{"compound": "CuCrZrS4", "space_group": "P2", "method": "r2SCAN meta-GGA", "nearest neighbours (Cu–S) [Å]": 2.34, "nearest neighbours (Cr–S) [Å]": 2.41, "nearest neighbours (Zr–S) [Å]": 2.51}
{"compound": "orthorhombic IrFe14Ge", "space_group": "Cmmm", "method": "r2SCAN meta-GGA", "nearest neighbours (Fe–Fe) [Å]": 2.45, "nearest neighbours (Fe–Ge) [Å]": 2.51, "nearest neighbours (Fe–Ir) [Å]": 2.51}
{"compound": "trigonal OsInBaO6", "space_group": "P312", "method": "r2SCAN meta-GGA", "nearest neighbours (Os–O) [Å]": 1.88, "nearest neighbours (In–O) [Å]": 2.15, "nearest neighbours (Ba–O) [Å]": 2.73}
{"compound": "vacancy-ordered double perovskite TcCs2Cl6", "method": "r²SCAN+rVV10", "nearest neighbours (Tc–Cl) [Å]": 2.37, "nearest neighbours (Cs–Cl) [Å]": 3.60}
{"compound": "tetragonal Zr2MgScO", "space_group": "P4/mmm", "method": "r2SCAN meta-GGA", "nearest neighbours (Sc–O) [Å]": 2.19, "nearest neighbours (Zr–O) [Å]": 2.27, "nearest neighbours (Mg–Zr) [Å]": 3.15}
{"compound": "hexagonal Al9PtSr", "space_group": "P63/mmc", "method": "r2SCAN meta-GGA", "nearest neighbours (Pt–Al) [Å]": 2.57, "nearest neighbours (Sr–Al) [Å]": 3.40}
{"compound": "monoclinic Al9Fe3Sc2", "space_group": "C2/c", "method": "r2SCAN meta-GGA", "nearest neighbours (Fe–Al) [Å]": 2.42, "nearest neighbours (Sc–Al) [Å]": 2.90}
{"compound": "tetragonal PaHoSi2O8", "space_group": "I-4m2", "method": "r2SCAN meta-GGA", "nearest neighbours (Si–O) [Å]": 1.63, "nearest neighbours (Pa–O) [Å]": 2.25, "nearest neighbours (Ho–O) [Å]": 2.27}
{"compound": "triclinic C2H8Fe2N8O7S4", "space_group": "P-1", "method": "r²SCAN+rVV10", "nearest neighbours (S–S) [Å]": 2.13}
{"compound": "tetragonal Ga2IrHf2", "space_group": "P4/mnc", "method": "r2SCAN meta-GGA", "nearest neighbours (Ga–Ga) [Å]": 2.48, "nearest neighbours (Ir–Ga) [Å]": 2.59, "nearest neighbours (Hf–Ga) [Å]": 2.68}
{"compound": "triclinic C24H40N2Si2", "space_group": "P-1", "method": "r²SCAN+rVV10", "nearest neighbours (H–C) [Å]": 1.08, "nearest neighbours (N–C) [Å]": 1.33, "nearest neighbours (C–C) [Å]": 1.39, "nearest neighbours (Si–C) [Å]": 1.87}
{"compound": "tetragonal AlIn2La", "space_group": "P4/mmm", "method": "r2SCAN meta-GGA", "nearest neighbours (In–In) [Å]": 3.28, "nearest neighbours (La–Al) [Å]": 3.28}
{"compound": "tetragonal AuNb3", "space_group": "P4/mmm", "method": "r2SCAN meta-GGA", "nearest neighbours (Nb–Nb) [Å]": 2.81, "nearest neighbours (Nb–Au) [Å]": 2.89}
{"compound": "C15H15NO5", "space_group": "P-1", "method": "r²SCAN+rVV10", "nearest neighbours (C–H) [Å]": 1.08, "nearest neighbours (C–O) [Å]": 1.21, "nearest neighbours (C–C) [Å]": 1.35, "nearest neighbours (C–N) [Å]": 1.39}
{"compound": "orthorhombic In5Pd3Ca", "space_group": "Cmcm", "method": "r2SCAN meta-GGA", "nearest neighbours (Pd–In) [Å]": 2.64, "nearest neighbours (Ca–Pd) [Å]": 3.31}
{"compound": "Nd3Pt7Sb4", "space_group": "C2/m", "method": "r2SCAN meta-GGA", "nearest neighbours (Pt–Sb) [Å]": 2.59, "nearest neighbours (Pt–Pt) [Å]": 2.82, "nearest neighbours (Nd–Pt) [Å]": 2.97}
{"compound": "CaTiPt2Al", "space_group": "I-4m2", "method": "r2SCAN meta-GGA", "nearest neighbours (Pt–Al) [Å]": 2.55, "nearest neighbours (Ti–Pt) [Å]": 2.55, "nearest neighbours (Ca–Pt) [Å]": 3.20}
{"compound": "Ba4Cu3Ga", "space_group": "Pmm2", "method": "r2SCAN meta-GGA", "nearest neighbours (Cu–Cu) [Å]": 2.48, "nearest neighbours (Cu–Ga) [Å]": 2.49, "nearest neighbours (Ba–Cu) [Å]": 3.26, "nearest neighbours (Ba–Ga) [Å]": 3.31}
{"compound": "triclinic MoMgLa2O6", "space_group": "P-1", "method": "r²SCAN+U", "nearest neighbours (Mo–O) [Å]": 2.00, "nearest neighbours (Mg–O) [Å]": 2.05, "nearest neighbours (La–O) [Å]": 2.39}
{"compound": "orthorhombic Sn3InCa2", "space_group": "Cmmm", "method": "r2SCAN meta-GGA", "nearest neighbours (Sn–Sn) [Å]": 3.21, "nearest neighbours (Ca–Sn) [Å]": 3.26, "nearest neighbours (Ca–In) [Å]": 3.27}
{"compound": "CaS2", "space_group": "I4/mcm", "method": "r2SCAN meta-GGA", "nearest neighbours (S–S) [Å]": 2.10, "nearest neighbours (Ca–S) [Å]": 2.95}
{"compound": "monoclinic Zn3Mo4Nb2C3", "space_group": "C2/c", "method": "r2SCAN meta-GGA", "nearest neighbours (Mo–C) [Å]": 2.07, "nearest neighbours (Nb–C) [Å]": 2.19, "nearest neighbours (Zn–Zn) [Å]": 2.64}
{"compound": "monoclinic Pd5Se2", "space_group": "C2/c", "method": "r2SCAN meta-GGA", "nearest neighbours (Pd–Se) [Å]": 2.46}
{"compound": "monoclinic PdFe2TlCl8", "space_group": "C2/m", "method": "r²SCAN+U+rVV10", "nearest neighbours (Fe–Cl) [Å]": 2.18, "nearest neighbours (Pd–Cl) [Å]": 2.42, "nearest neighbours (Tl–Cl) [Å]": 3.15}
{"compound": "TlU(PO4)2", "space_group": "P-3m1", "method": "r²SCAN+U", "nearest neighbours (P–O) [Å]": 1.48, "nearest neighbours (U–O) [Å]": 2.14, "nearest neighbours (Tl–O) [Å]": 3.23}
{"compound": "trigonal Pu2AgRb3O9", "space_group": "P-3m1", "method": "r2SCAN meta-GGA", "nearest neighbours (Pu–O) [Å]": 1.93, "nearest neighbours (Ag–O) [Å]": 2.40, "nearest neighbours (Rb–O) [Å]": 3.00}
{"compound": "Cs2GeBr5F", "space_group": "I4mm", "method": "r²SCAN+rVV10", "nearest neighbours (Ge–F) [Å]": 1.79, "nearest neighbours (Ge–Br) [Å]": 2.50, "nearest neighbours (Cs–Br) [Å]": 3.71}
{"compound": "Cs3LiFeO4", "space_group": "Cc", "method": "r²SCAN+U", "nearest neighbours (Fe–O) [Å]": 1.80, "nearest neighbours (Li–O) [Å]": 1.96, "nearest neighbours (Cs–O) [Å]": 2.83}
{"compound": "MoPt12In3", "space_group": "P4/mmm", "method": "r2SCAN meta-GGA", "nearest neighbours (Mo–Pt) [Å]": 2.74, "nearest neighbours (Pt–Pt) [Å]": 2.74, "nearest neighbours (Pt–In) [Å]": 2.81}
{"compound": "orthorhombic PuMn2O6", "space_group": "Pnnm", "method": "r²SCAN+U", "nearest neighbours (Pu–O) [Å]": 1.86, "nearest neighbours (Mn–O) [Å]": 1.90}
{"compound": "tetragonal PuIn2O6", "space_group": "P42/mnm", "method": "r2SCAN meta-GGA", "nearest neighbours (Pu–O) [Å]": 2.06, "nearest neighbours (In–O) [Å]": 2.15}
{"compound": "rhombohedral Np3ScLi4S8", "space_group": "R-3m", "method": "r2SCAN meta-GGA", "nearest neighbours (Sc–S) [Å]": 2.64, "nearest neighbours (Li–S) [Å]": 2.71, "nearest neighbours (Np–S) [Å]": 2.77}